NbWFe4 (space group F-43m, No. 216) was studied in DFT-r2SCAN, where its total DOS at the Fermi energy calculated with SOC equals 0.65 per eV per atom and its atomization energy per atom with SOC equals 5.34 eV per atom. Li2BeCl4 (space group I-42m, No. 121) was studied in DFT-r2SCAN, where its CBM effective mass equals 0.51 m_0.